DFT results

Q: What does rev-vdW-DF2//r2SCAN+rVV10 give for the etch step (*C)3Si• + Cl2(g) → (*C)3SiCl + Cl(g) (the dangling bond taking Cl from Cl2) on (0001)-oriented 4H-SiC in which every outermost silicon atom carries one hydrogen atom (0.98 nm² supercell) (remark: r2SCAN+rVV10 missed its lab check on barriers; no saddle was found; on the hexagonally stacked one of this polytype's two terraces; semilocal DFT tends to lower or remove radicals' barriers)?
A: The overall energy barrier (largest increase from any state to a subsequent one, including desorption) is 0.39 eV.

Task: estimate the hybrid DFT (HSE06) result for the Ga–Nb complex (Ga$_{Sn}$–Nb$_{Sn}$) in rutile SnO$_2$ (P4$_2$/mnm, tetragonal) (charge +1, spin 1/2, about Cs symmetry, nucleus: Sn with 6 O at 2.05 to 2.09 Å, 4.72 Å from the atom with the most spin, mean of 2 alike) (remark: the isotropic part lacks core polarization).
Answer: principal ¹¹⁹Sn hyperfine coupling constant of smallest magnitude 17.4 MHz, intermediate-magnitude principal value of the ¹¹⁹Sn hyperfine tensor 20.6 MHz and A(¹¹⁹Sn) principal value (largest in magnitude) 20.7 MHz

Task: estimate the LAK on r2SCAN geometries result for an O atom (bonded to 4 Zn; 3.77 Å from the defect) at interstitial H (charge +1; as a hydroxyl; nearest metals Zn at 2.5 Å, Zn at 2.5 Å, Zn at 2.6 Å, In at 2.7 Å and In at 3.2 Å) in non-crystalline In–Ga–Zn oxide with [In]:[Ga]:[Zn] = 2:1:3 (remark: such values missed their lab check; a learned potential made the glass; includes a lasting rearrangement of the glass).
Answer: ¹⁷O quadrupole coupling C_Q (eQV_zz/h) 1.39 MHz

Q: What does RPBE-D3//r2SCAN+rVV10 give for MoO2Cl2 adsorbed on Ge(100)-(2×1), with one SH and one H on each dimer, and every SH on the same side of the row (coverage 0.78 per nm², intact) (remark: not checked against measurements)?
A: The E$_{ad}$ (negative values indicate attraction to the surface) is -0.54 eV.

Task: estimate the RPBE on r2SCAN+rVV10 geometries result for a shorted capacitor of tetragonal (P4mm) BaTiO3 (001) on SrO-ended SrRuO3(001) and under TiN(001) (17 cation planes thick, ending in TiO2, cubic perovskite SrRuO3 and rock-salt TiN strained to fit the film, abrupt single-domain model, polarized away from the top interface, reached by spontaneous reversal from the opposite polarity) (remark: the same calculation in HSE06 missed its lab check; the top electrode is strained by up to 6.1%; sensitive to spin; carriers spilled into the film in r2SCAN+rVV10, so barriers and fields reflect a pinned band edge, not the interface).
Answer: electron Schottky barrier height with polarization pointing away from the interface -0.02 eV, electron barrier height for polarization directed toward the interface 0.00 eV, Φ$_p$ (P pointing away from the interface) 1.93 eV and p-type Schottky barrier with polarisation pointing towards the interface 1.91 eV

Q: What does optB88-vdW//rev-vdW-DF2 give for SiHCl$_3$ adsorbed on the mixed cobalt/silicon-terminated (100) face of CoSi already covered with 4.3 PF$_3$ species per square nanometer (1.17 nm² surface supercell) (remark: the same calculation in rev-vdW-DF2 missed its lab check on clean surfaces; an adsorbed state may be short-lived)?
A: The adsorption energy, with more negative values meaning stronger binding is -0.81 eV.

Q: What does HSE06 ΔSCF on r2SCAN geometries give for the In–Zn complex (In$_{Ga}$–Zn$_{Ga}$) in wurtzite GaN (P6$_3$mc, hexagonal) (charge -1, atom: N with 2 Ga at 1.89 Å, 1 Zn at 2.00 Å and 1 In at 2.08 Å, 2.0 Å from the defect) (remark: such values missed their lab check)?
A: The ΔE$_B$(N 1s) relative to the perfect crystal is -1.05 eV.

Q: What does r2SCAN ΔSCF on r2SCAN+rVV10 geometries give for a Cl atom (bonded to Nb; Cl-Nb 2.27 Å) of intact adsorbed NbCl5 on (101) surface of α-cristobalite SiO$_2$ bearing 2.4 trimethylsiloxy and 2.4 OH groups per square nanometer (surface concentration Γ = 0.61 nm⁻²) (remark: its lab check passed, but had no case like this; one of several forms of this termination)?
A: The Cl 2p3/2 core ionization energy (relative to the vacuum level of the surface with no adsorbate, calibrated using one experimental peak) is 204.59 eV.

Q: What does DFT (r2SCAN) give for B on Si's site next to Si on Hf's site in HfSiO4 (I41/amd) (in its lowest form at each charge) (remark: the pair may not be bound; not checked against measurements)?
A: The defect relaxation volume in charge state -3 at E$_F$ = E$_{VBM}$ is 6.1 Å^3, the ΔV$_{rel}$ (q = -3, E$_F$ = E$_C$) is -5.9 Å^3, the dE_f/dε_∥ ((001) biaxial strain, tension positive, charge state -3, E$_F$ = E$_{VBM}$) is -128 meV/%, the minimum ∂E$_{form}$/∂ε over orientations, uniaxial tension along [100] with lateral relaxation, charge state -3, Fermi level at E$_v$ is -61 meV/% and the upper limit over orientations of the formation energy vs. tensile strain slope, uniaxial stress along [100], charge -3, Fermi energy at the valence band edge is -60 meV/%.

Q: What does hybrid DFT (HSE06) give for the La–H complex (La$_{Zr}$–H$_{i}$) in ordered Hf$_{0.5}$Zr$_{0.5}$O$_2$ (Pc, monoclinic) (polar orthorhombic phase, Hf and Zr in alternate (001) planes, charge -1, spin 1/2, about C1 symmetry, nucleus: Zr with 7 O at 2.08 to 2.21 Å, 3.29 Å from the atom with the most spin) (remark: hardly checked against measurements for such a metal; this charge is never the stable one; much of the isotropic part may be the PAW potential's error; the isotropic part is numerically unsure by about 3 MHz; the orbital term is left out, and may be large; the isotropic part lacks core polarization)?
A: The ⁹¹Zr principal hyperfine coupling constant of smallest magnitude is 14.0 MHz, the zirconium-91 principal hyperfine coupling (intermediate in magnitude) is 23.2 MHz and the largest-magnitude principal value of the ⁹¹Zr hyperfine tensor is 27.7 MHz.

Q: What does HSE06 on r2SCAN geometries give for As on Si's site at the perfect 60° dislocation in Si (Fd-3m) (Burgers vector 1/2⟨110⟩, line along ⟨110⟩, glide plane (111), core structure: glide set, with a 5/7 ring and its core atoms paired along the line, one defect per 15.4 Å of line) (remark: the same calculation in r2SCAN missed its lab check)?
A: The binding energy to the dislocation in charge state +1 (positive = attractive) is 0.27 eV.

Task: estimate the RPBE//rev-vdW-DF2 result for CoCl2 adsorbed on Al/Co-terminated CoAl(110) precovered with 3.3 CH3CH(CH2)CH3 per nm² (0.91 nm² cell) (remark: the same calculation in rev-vdW-DF2 missed its lab check on clean surfaces; it may split as it lands).
Answer: ΔE$_{ads}$ relative to the clean surface (positive = weaker adsorption) 0.29 eV

Q: What does harmonic transition-state theory on rev-vdW-DF2 give for the elementary step Ru(acac)3* → Ru(CH$_3$C(O)CHC(CH$_2$)O)(acac)2* + H* on Ru(0001) with 5.7 NH nm⁻² preadsorbed (1.59 nm² cell, acac: acetylacetonate) (remark: this method missed its lab check on clean surfaces' barriers; any barrier to entering the layer is left out; may be too fast, as any rise to the separated fragments isn't counted)?
A: The log10 γ (reaction probability per gas-phase collision with the surface, no blocking by the layer, 300 °C) is 0.0.

Task: estimate the r2SCAN ΔSCF on HSE06 geometries result for an O atom (bonded to 1 H at 1.00 Å, 1 Ga at 2.02 Å and 2 In at 2.18 to 2.44 Å; bonded to the added H; 3.0 Å into the amorphous In3GaZn2O8 from the interface) at an O vacancy with added 2 H (charge +4; 2.1 Å into the amorphous In3GaZn2O8 from the interface) in a stack of a-HfO$_2$/a-In$_3$GaZn$_2$O$_8$ stack (remark: atoms' shifts narrowly missed their lab check; one small model of the interface; includes a wider rearrangement of the stack; the passivant doesn't stay bonded at the defect).
Answer: ΔBE (O 1s, same atom, with defect minus without) 2.64 eV

Task: estimate the r2SCAN molecular dynamics result for the nitrogen recoil atom in Si$_2$N$_2$O (sinoite structure with c < b < a, coordination 3 Si, 200-atom supercell at 0 K, recoil ≈3° away from [010], 26° from the nearest bond vector, path missing the N atom 2.8 Å ahead by 0.6 Å).
Answer: peak kinetic energy of any non-PKA atom (29.7 eV recoil) 8.7 eV

Task: estimate the RPBE on r2SCAN+rVV10 geometries result for a shorted capacitor of polar (Pca21) Hf0.5Zr0.5O2 (111) between Ru(0001) electrodes (6 cation planes thick, ordered alloy, hcp Ru strained to fit the film, abrupt single-domain model, polarization counted from cubic fluorite, with Zr in place of all the outermost cations at its top interface) (remark: not checked against measurements).
Answer: polarisation-induced change in mean electron barrier Δφ$_n$ (both interfaces, up state minus down state) 0.04 eV and energy difference between polarization states (up minus down) -0.01 J m⁻²

Task: estimate the DFT (r2SCAN) result for a Ga atom (with a share of the trapped electrons; neighbours O at 1.91, 1.98 and 1.99 Å; nearest metal Zn at 2.44 Å; 1.62 Å from the defect) at an O vacancy holding one H (charge -1; as H on metal; the missing O was bonded to 1 Ga and 3 Zn; nearest metals Ga at 1.6 Å, Zn at 1.8 Å, Zn at 2.1 Å, Zn at 2.7 Å and Ga at 3.2 Å) in a-Ga-Zn-O (cation ratio Ga:Zn = 1:5) (remark: a learned potential made the glass; metals trap two of the electrons, and in HSE06 such forms are almost never as stable as charge +1).
Answer: increase in s-electron count within the atomic sphere relative to the same atom without the defect 0.13

Task: estimate the DFT (r2SCAN) result for a Ga atom (bonded to 4 O; to 5 O without the defect; 2.20 Å from the defect) at an O vacancy holding one H (charge +1; as H on metal; the missing O was bonded to 1 In and 2 Ga; nearest metals Ga at 1.8 Å, Ga at 2.2 Å, In at 3.3 Å, In at 3.4 Å and Ga at 3.5 Å) in non-crystalline In–Ga–Zn oxide with [In]:[Ga]:[Zn] = 1:2:1 (remark: not checked against measurements; a learned potential made the glass; without the cell's charged background, about 0.2 eV higher per unit of positive charge; with the core hole its sign may differ).
Answer: initial-state Ga 1s core-level shift (CLS) from the mean Ga binding energy in the defect-free film 0.41 eV and initial-state ΔBE(Ga 1s) vs. the same atom without the defect 0.48 eV

Task: estimate the LAK on r2SCAN+rVV10 geometries result for Ti-substituted 2H-MoS$_2$ (P63/mmc, 12.5% of the Mo sublattice, 2.3×10²¹ dopants/cm³) (bulk layered structure, periodically repeated neutral impurities, r2SCAN+rVV10 lattice of the pure host, spin-orbit coupling not included) (remark: not checked against measurements).
Answer: energy of the K conduction-band valley above the conduction-band minimum (undoped host) 0.039 eV

Q: What does DFT (r2SCAN) give for an O atom (bonded to 1 In, 1 Ga and 1 Zn; to 2 In, 1 Ga and 1 Zn without the defect; 2.44 Å from the defect) at an O vacancy (charge +2; the missing O was bonded to 1 Ga and 2 Zn; nearest metals Zn at 2.1 Å, Ga at 2.1 Å, Zn at 2.9 Å, In at 2.9 Å and Ga at 3.1 Å) in amorphous InGaZnO4 (cooled at 3 K/ps) (remark: such values missed their lab check; a learned potential made the glass; includes a lasting rearrangement of the glass)?
A: The ¹⁷O quadrupole coupling C_Q (eQV_zz/h) is -4.18 MHz and the asymmetry parameter of the nuclear quadrupole interaction is 0.83.

Q: What does transition-state theory with Eckart tunneling on ωB97M-V//ωB97X-D3(BJ) give for the protolytic elimination of HF from TaCl$_2$F$_3$ + HCl to form TaCl$_3$F$_2$ in the gas phase (remark: this method missed its lab check on rates)?
A: The log10 of the reaction efficiency k/k$_{coll}$ at 100 °C in the high-pressure limit is -7.7, the log10 of the reaction efficiency k/k$_{coll}$ at 200 °C in the high-pressure limit is -7.0, the log10 of the reaction efficiency k/k$_{coll}$ at 300 °C in the high-pressure limit is -6.5 and the log10 of the reaction efficiency k/k$_{coll}$ at 400 °C in the high-pressure limit is -6.1.

Task: estimate the LAK with a full core hole on r2SCAN geometries result for an O atom (neighbours Ga at 1.87 Å (which has 4 O), In at 2.13 Å (6 O), In at 2.35 Å (6 O), In at 2.43 Å (5 O)) in non-crystalline In–Ga–Zn oxide with [In]:[Ga]:[Zn] = 5:1:6 (defect-free, melt-quenched sample 7, broadened by 1 eV, energy scale aligned to the experimental peak of ZnO) (remark: not checked against measurements; a learned potential made the glass).
Answer: O K-edge absorption intensity at the top of peak 1 of 3 (as a cross section) 0.83 Mb, oxygen K-edge photoabsorption cross section at peak 2 of 3 0.67 Mb and σ$_{peak}$ (O K-edge XAS, peak 3 of 3) 0.87 Mb

Task: estimate the harmonic transition-state theory on r2SCAN+rVV10//rev-vdW-DF2 result for the reaction Ni(dmap)* → Ni* + dmap* on Ni(111) (dmap: 1-dimethylamino-2-propoxide) (remark: the same calculation in rev-vdW-DF2 missed its lab check on barriers; no saddle, as the path falls straight to the products).
Answer: log10 k$_{fwd}$ (s⁻¹) at 200 °C 8.0, log10 k$_{fwd}$ (s⁻¹) at 300 °C 8.6, log10 k$_{fwd}$ (s⁻¹) at 400 °C 9.0 and base-10 logarithm of the per-site reverse rate constant in s⁻¹ at 300 °C and unit coverages 11.0

Q: What does r2SCAN-D4//ωB97X-D3(BJ) give for the gas-phase protolysis Ru(acac)2(CO)2 + HI → Ru(acac)I(CO)2 + Hacac (Hacac: acetylacetone (enol), acac: acetylacetonate) (remark: the same calculation in ωB97M-V missed its lab check on transition metals' reaction enthalpies)?
A: The molar reaction enthalpy Δ$_r$H at T = 298 K is 39.0 kJ/mol.